DFT results

YZr5Zn6 [Immm]
functional: HISS
N(E) within ~0.4 eV of EF: 0.431 states/eV per atom

titanium(II) telluride [Pnma]
functional: PBEsol
N(E) within ~0.4 eV of EF: 0.734 states/eV per atom

ZrIrP [Pnma], point defect B_P, 1 in every 8 substituted
functional: PBEsol
N(E) within ~0.4 eV of EF: 0.346 states/eV per atom

NbCr2Se2S4 [Cm]
functional: r²SCAN+rVV10
N(E) within ~0.4 eV of EF: 0.375 states/eV per atom
spin polarization near the Fermi level: 55.21 %
largest local spin magnetic moment μ_spin: 2.886 μB
ΔE_mix vs. C2/m NbCr2Se6 and C2/m NbCr2S6: -5.670 meV atom⁻¹

Ag3Cu2InSn2 [Pm]
functional: PBEsol
N(E) within ~0.4 eV of EF: 0.314 states/eV per atom

Ca2Pd7GaP3 [I-4m2], neutral Pd-on-P antisite (4-fold site), 26-atom cell
functional: TM
N(E) within ~0.4 eV of EF: 0.430 states/eV per atom

B1 scandium monoselenide
functional: vdW-DF-cx
N(E) within ~0.4 eV of EF: 0.651 states/eV per atom

Nb2V3Ru [Cmmm]
functional: LDA
N(E) within ~0.4 eV of EF: 0.979 states/eV per atom

Hf2TiSe2Te4, point defect v_Te[0] (next to 1 Hf and 2 Ti) in a sheet, supercell of 27 atoms
functional: r2SCAN
N(E) within ~0.4 eV of EF: 0.373 states/eV per atom

TiTaNbRu3 [P4mm], point defect Ta_Ti[0], supercell of 24 atoms
functional: HSE06
N(E) within ~0.4 eV of EF: 0.526 states/eV per atom

BaCuBi [P-6m2], point defect Ag_Cu, 1 in every 8 substituted
functional: mBEEF
N(E) within ~0.4 eV of EF: 0.209 states/eV per atom

AgCuIn4 [Cccm]
functional: LDA
N(E) within ~0.4 eV of EF: 0.363 states/eV per atom

Au5InGe [P4/mmm]
functional: GAM
N(E) within ~0.4 eV of EF: 0.306 states/eV per atom

Sn2TiPtS4Te4 [Cm]
functional: HSE06
N(E) within ~0.4 eV of EF: 0.186 states/eV per atom

WP2 [C2/m], Ag substituting for W, 16.7% Ag
functional: r²SCAN+SOC
N(E) within ~0.4 eV of EF: 0.333 states/eV per atom

Hf2Cu3Ga [Fmmm]
functional: PBEsol
N(E) within ~0.4 eV of EF: 0.650 states/eV per atom

ordered W0.875Mo0.125 [Im-3m]
functional: HSE06
N(E) within ~0.4 eV of EF: 0.335 states/eV per atom

YRh3B2 [P6/mmm], point defect Ga_B, 1 in every 12 substituted
functional: PBEsol
N(E) within ~0.4 eV of EF: 0.377 states/eV per atom

Ti6V7 [R-3m]
functional: HSE06
N(E) within ~0.4 eV of EF: 1.401 states/eV per atom

V7Ir [I4/mmm]
functional: r2SCAN
N(E) within ~0.4 eV of EF: 0.960 states/eV per atom

2H-gold, point defect Cu_Au, 1 in every 36 substituted
functional: r2SCAN
remark: doubtful
N(E) within ~0.4 eV of EF: 0.301 states/eV per atom

In2PSb [P-3m1]
functional: TM
N(E) within ~0.4 eV of EF: 0.412 states/eV per atom

AlB2-type chromium diboride, point defect P_B, x_P = 25%
functional: r2SCAN
N(E) within ~0.4 eV of EF: 0.362 states/eV per atom
spin polarization near the Fermi level: 24.77 %
cell spin magnetic moment: 3.869 μB
largest local spin magnetic moment μ_spin: 2.082 μB

Y3Sb2Se [P-3m1]
functional: TM
N(E) within ~0.4 eV of EF: 0.310 states/eV per atom

Ti3PtSi4 [Pm], point defect Ti_Pt[0], supercell of 32 atoms
functional: v2-sregTM
N(E) within ~0.4 eV of EF: 0.567 states/eV per atom

L12 AlCu3 [Pm-3m]
functional: AM05
N(E) within ~0.4 eV of EF: 0.295 states/eV per atom

Mn8CN [Fm-3m]
functional: PBEsol
remark: doubtful
N(E) within ~0.4 eV of EF: 0.927 states/eV per atom
spin polarization near the Fermi level: 47.70 %
largest local spin magnetic moment μ_spin: 3.098 μB
ΔE_mix vs. Pm-3m Mn4N and Pm-3m Mn4C: 0.471 meV atom⁻¹

LaCu2Zn2 [I4/mmm], point defect v_Zn[0], supercell of 25 atoms
functional: r²SCAN+D3(BJ)
N(E) within ~0.4 eV of EF: 0.572 states/eV per atom

PdNb2S6 [C2/m], Ti substituting for Nb, 1 in 6
functional: rVV10
N(E) within ~0.4 eV of EF: 0.231 states/eV per atom

Na3AuIn2 [Fd-3m], neutral In interstitial, 24-atom cell
functional: r2SCAN
N(E) within ~0.4 eV of EF: 0.318 states/eV per atom

Au3O4 [P21/c], point defect Pt_Au (site 2 of 2), 1 in every 12 substituted
functional: r²SCAN+SOC
N(E) within ~0.4 eV of EF: 0.339 states/eV per atom

Hf2Pd [Fd-3m], point defect Pd_i[0], supercell of 24 atoms
functional: HSE06
remark: doubtful: the k-mesh, or the interpolation on it, may be too coarse
N(E) within ~0.4 eV of EF: 0.663 states/eV per atom